DFT results

Crystal & Case & Functional & Remark & ¹⁷O quadrupole coupling C_Q (eQV_zz/h) [MHz] \\
\hline
reduced-density amorphous InGaZnO4 (ρ = 5.24 g cm⁻³) & O atom (bonded to 2 Ga and 1 Zn; 2.75 Å from the defect) at an O vacancy holding two H (charge +2; as one H on metal and a hydroxyl; the missing O was bonded to 2 Ga and 1 Zn; nearest metals Ga at 1.8 Å, Zn at 2.0 Å, Ga at 2.7 Å, Zn at 3.1 Å and Zn at 3.6 Å) & HSE06 on r2SCAN geometries & such values missed their lab check; a learned potential made the glass & -5.26 \\